AuAl [P21/m] by DFT-r2SCAN => CIE L* 81, colour parameter a* 3, b* -3, C* 4
TiIrSi [P-62m] by DFT-r2SCAN => Ti 3d partial density of states at the Fermi level per eV per Ti atom 1.17, Ir 5d partial density of states at the Fermi level per eV per Ir atom 0.42, Si 3p partial density of states at the Fermi level per eV per Si atom 0.15
PdH₂S₄O₁₄ [No. 14] by r²SCAN+rVV10 => E_hull 0.0 meV per atom, cohesive energy Ec 4.10 eV atom⁻¹, mass density 3.03 g/cm³
BaNb₂O₆ (barium metaniobate) [No. 162] by DFT-r2SCAN => shear modulus of elasticity 35.5 GPa, Young's modulus E 94.6 GPa, Poisson's ratio ν 0.33, mass density 4.95 g/cm³, bulk modulus of elasticity 80.3 GPa, universal anisotropy index A^U 2.3; vs measured: BaNb2O6 (orthorhombic): density 5.44 g/cm³ (298 K)
pyroxene CaCoGe₂O₆ by r²SCAN+U => stiffness matrix element C46 6.9 GPa
Nb₆RhGa [No. 200] by DFT-r2SCAN => ε2 at 3 eV excluding the intraband (Drude) term 17, ε2 at 5 eV excluding the intraband (Drude) term 10
BaAuGa2 [R-3m] by DFT-r2SCAN => V/N 26 Å^3/atom
Ba₅Y [No. 123] by DFT-r2SCAN => first-neighbor distance r(Ba–Y) 3.97 Å, smallest barium–barium separation d_min 4.32 Å
LaTiSi2O7 [C2] by r²SCAN+U => net magnetization 0.085 T
ordered Cs₀.₅K₀.₅EuSb [No. 99] by r²SCAN+rVV10 => net magnetization 0.63 T
La3RuPd [P-1] by DFT-r2SCAN => worst-axis ρ0λ 30.6 ×10⁻¹⁶ Ω m²
Li₁₃Sn₅ [No. 164] by DFT-r2SCAN => plasma energy 3.93 eV, r.m.s. Fermi speed 7.93 ×10⁵ m/s, ρλ 25.5 ×10⁻¹⁶ Ω m², lowest Drude plasma frequency 2.82 eV, largest principal plasma frequency 4.38 eV, product of bulk resistivity and mean free path (ρ0λ) along the optimal axis 20.9 ×10⁻¹⁶ Ω m²
RaPuO4 [Pbcm] by r²SCAN+U => plutonium site moment 1.89 μB
Sr₂OI₂ [No. 72] by r²SCAN+rVV10 => electron effective mass 0.50 m0
CrFe₂Rh₅ [No. 55] by DFT-r2SCAN => E_form -0.1 eV atom⁻¹
HgCdI4 [P-4m2] by DFT-HSE06 => calculated minimum direct energy gap 2.48 eV, calculated band-gap energy (incl. SOC) 2.14 eV, calculated direct band gap with SOC 2.14 eV